{"compound": "3R-TaS2", "space_group": "R3m", "system": "biaxially strained by +0.5% in the (0001) plane", "method": "DFT-LDA", "density of states within about 0.2 eV of the Fermi level [states/eV per atom]": 0.773, "mean Fermi velocity [10⁵ m/s]": 2.811, "energy relative to the unstrained cell [meV/atom]": 0.839, "mean in-plane stress, positive in tension [GPa]": 1.386}
{"compound": "monoclinic Ba2GeO4", "space_group": "P21/c", "system": "at the lattice parameters of Sr2GeO4", "method": "HSE", "computed band gap [eV]": 6.53}
{"compound": "monoclinic La4Zn4Al3In", "space_group": "Pm", "system": "uniaxially strained by -0.75% along [100]", "method": "HISS", "computed band gap [eV]": 0.00}
{"compound": "cubic RuIr2Ge", "space_group": "Fm-3m", "method": "PBEsol+SOC", "magnetic moment [μB per atom]": 0.31}
{"compound": "rhombohedral TaNi4", "space_group": "R-3m", "method": "PET-OMat-S (machine-learned potential)", "elastic constant C44 [GPa]": 69.39, "Poisson's ratio (Hill average)": 0.350, "longitudinal speed of sound in a polycrystal [km/s]": 4.861, "transverse speed of sound in a polycrystal [km/s]": 2.333, "elastic Debye temperature [K]": 336.0}
{"compound": "rhombohedral Ga6AsBi5", "space_group": "R3", "method": "GGA-PBEsol", "formation energy [eV per atom]": 0.03}
{"compound": "monoclinic C4H8N2O3", "space_group": "P21", "system": "pressurized to 1 GPa", "method": "vdW-DF3-opt1", "computed smallest direct gap [eV]": 4.431}
{"compound": "tetragonal CaCN2", "space_group": "I-42d", "observed": "CaCN2 (R-3m): formation enthalpy -85 kcal/mol, or -0.921 eV/atom (298 K)", "method": "PET-OMAD-S (machine-learned potential)", "formation energy [eV per atom]": -0.79}
{"compound": "CaCu2Sn2", "space_group": "I4/mmm", "method": "r²SCAN", "density of states within about 0.2 eV of the Fermi level [states/eV per atom]": 0.320, "energy relative to the C2/m structure [meV/atom]": 40.67}
{"compound": "orthorhombic FeCoO4", "space_group": "Imm2", "system": "at the lattice parameters of FeIrO4", "method": "GGA-PBEsol", "magnetic moment [μB per atom]": 0.16}
{"compound": "rhombohedral MgLa2SiO6", "space_group": "R-3", "method": "SCAN", "electron effective mass [electron masses]": 0.91}
{"compound": "VFeGaC", "space_group": "P-3m1", "method": "GGA-PBEsol", "shear modulus (Hill average) [GPa]": 105.1, "Young's modulus (Hill average) [GPa]": 267.7, "elastic constant C11 [GPa]": 321.4, "elastic constant C12 [GPa]": 123.1, "elastic constant C13 [GPa]": 140.6, "elastic constant C33 [GPa]": 322.4}
{"compound": "cubic Ag7Cd", "space_group": "Fm-3m", "method": "HSE", "remark": "doubtful", "transverse speed of sound in a polycrystal [km/s]": 1.090, "elastic Debye temperature [K]": 140.7}
{"compound": "tetragonal PbSiAs2", "space_group": "I-42d", "system": "at the lattice parameters of CdSiAs2", "method": "HSE", "computed band gap [eV]": 0.00}
{"compound": "Sb5P", "system": "nanosheet", "method": "r²SCAN", "remark": "doubtful: it relaxed to a cell whose proportions differ from the given one's by over 8%", "electron affinity [eV]": 3.71}
{"compound": "rhombohedral NaVS2", "space_group": "R3m", "system": "uniaxially strained by +2% along [11-20]", "method": "DFT-LDA", "remark": "not the ground state", "density of states within about 0.2 eV of the Fermi level [states/eV per atom]": 0.972, "mean Fermi velocity [10⁵ m/s]": 0.952, "spin polarisation near the Fermi level [%]": 97.33, "largest spin moment on one atom [μB]": 2.136}
{"compound": "orthorhombic Cu3InSb2", "space_group": "Cmcm", "method": "GGA-PBEsol", "volume [Å³ per atom]": 18.6}
{"compound": "triclinic C4H10Br2CuN10", "space_group": "P-1", "method": "HSEsol", "computed band gap [eV]": 2.90}
{"compound": "SrIr3In2", "space_group": "P6/mmm", "method": "r²SCAN", "formation energy [eV per atom]": -0.25}
{"compound": "monoclinic Cr3WTi2C6", "space_group": "C2/m", "system": "uniaxially strained by -4.5% along [010]", "method": "AM05", "density of states within about 0.4 eV of the Fermi level [states/eV per atom]": 0.648, "spin polarisation near the Fermi level [%]": 29.44, "largest spin moment on one atom [μB]": 1.044}
{"compound": "triclinic C2H8ClN5O", "space_group": "P-1", "system": "uniaxially strained by -1.5% along [001]", "method": "r2SCAN+D3(BJ)", "energy relative to the unstrained cell [meV/atom]": 0.269, "uniaxial stress, positive in tension [GPa]": -0.620}
{"compound": "CrMnPt4Al2", "space_group": "P4mm", "method": "PET-OMat-S (machine-learned potential)", "formation energy [eV per atom]": -0.68}
{"compound": "Hf2Rh6C", "space_group": "Fm-3m", "method": "vdW-DF3-opt2", "volume [Å³ per atom]": 14.1}
{"compound": "hexagonal AuCu5", "space_group": "P-62m", "method": "WC", "remark": "doubtful: it includes the strain energy of another functional's geometry", "formation energy [eV per atom]": 0.00}
{"compound": "orthorhombic Fe2Co4Si3Ge", "space_group": "Pmm2", "method": "TM", "density of states within about 0.2 eV of the Fermi level [states/eV per atom]": 0.674, "spin polarisation near the Fermi level [%]": -15.41, "largest spin moment on one atom [μB]": 2.083}
{"compound": "tetragonal CeSF", "space_group": "P4/nmm", "method": "r²SCAN", "magnetic moment [μB per atom]": 0.33}
{"compound": "orthorhombic Cu3InSn3Bi", "space_group": "Pmm2", "system": "pressurized to 4.5 GPa", "method": "GGA-PBEsol", "volume [Å³ per atom]": 20.5}
{"compound": "hexagonal RbHfBr3", "space_group": "P63/mmc", "method": "SevenNet-0 (machine-learned potential)", "elastic constant C44 [GPa]": 3.62, "Poisson's ratio (Hill average)": 0.368, "longitudinal speed of sound in a polycrystal [km/s]": 2.034, "transverse speed of sound in a polycrystal [km/s]": 0.928, "elastic Debye temperature [K]": 97.55}
{"compound": "tetragonal Ca2ScPd4Ge3", "space_group": "P-4m2", "method": "GGA-PBEsol", "formation energy [eV per atom]": -0.79}
{"compound": "inverse spinel MgFe2O4", "space_group": "Imma", "observed": "MgFe2O4 (spinel, Fd-3m): saturation moment per atom 0.157 μB (0 K)", "method": "GGA-PBEsol", "magnetic moment [μB per atom]": 0.04}
{"compound": "tetragonal ZrCdAl2", "space_group": "P4/mmm", "method": "HSE", "density of states within about 0.2 eV of the Fermi level [states/eV per atom]": 0.214, "mean Fermi velocity [10⁵ m/s]": 9.509, "shear modulus (Hill average) [GPa]": 70.54, "Young's modulus (Hill average) [GPa]": 172.1, "elastic constant C11 [GPa]": 192.9, "elastic constant C12 [GPa]": 63.62}
{"compound": "tetragonal Ti2FeIrCo2Al2", "space_group": "P-4m2", "method": "WC", "density of states within about 0.2 eV of the Fermi level [states/eV per atom]": 0.494, "spin polarisation near the Fermi level [%]": 61.73, "largest spin moment on one atom [μB]": 0.459}